LAK on r2SCAN geometries gives an H atom (neighbours Ga at 1.61 Å (which has 3 O), Zn at 1.74 Å (3 O); nearest O at 2.77 and 2.81 Å) at an O vacancy holding one H (charge 0; as H on metal; the missing O was bonded to 1 Ga and 3 Zn; nearest metals Ga at 1.6 Å, Zn at 1.8 Å, Zn at 2.2 Å, Zn at 3.7 Å and Zn at 3.8 Å) in low-density amorphous InGaZnO4 (4.75 g/cm³) (remark: a learned potential made the glass; this form is never the stable one in HSE06) an integrated s spin density within the atom's PAW sphere of 0.001 electrons.